Zinc substituting for cobalt in hexagonal Mn<sub>6</sub>IrCo (P-6m2) (1/6 substitution) was studied in r²SCAN, where its substitutional energy equals -0.06 eV.

Silicon substituting for gallium in orthorhombic ordered Sc<sub>0.25</sub>Ga<sub>0.25</sub>Al<sub>0.5</sub>N (Cmmm) (1/4 substitution) was studied in mBEEF (remark: doubtful: it includes the strain energy of another functional's geometry), where its substitutional energy equals 0.07 eV.

Antimony substituting for copper in cuprite Cu<sub>2</sub>O (1/16 substitution) was studied in r²SCAN, where its substitutional energy equals 1.15 eV.

In substituting for Zn in ZrTiZn4 (F-43m) (1 in 16) was studied in r²SCAN, where its substitutional energy equals 0.43 eV.